## ordered Ta0.5Nb0.5Ni [Imma, no. 74]
DFT-r2SCAN results
mean bond length at the Nb site for 14-fold coordination: 2.876 Å

## Ta3Nb5W6 [Amm2]
DFT-r2SCAN results
mean bond length at the Nb site for 14-fold coordination: 3.001 Å